Calculated properties

a-InGaZnO4 model prepared by cooling at 3 K/ps, Ga atom (bonded to 4 O; 2.68 Å from the defect) at an O vacancy holding two H (charge +2; as one H on metal and a hydroxyl; the missing O was bonded to 3 In and 1 Zn; nearest metals In at 2.1 Å, In at 2.1 Å, In at 2.6 Å, Zn at 2.7 Å and Ga at 3.2 Å) / LAK on r²SCAN geometries (remark: such values missed their lab check; a learned potential made the glass) / gallium-71 quadrupolar coupling C_Q: 19.4 MHz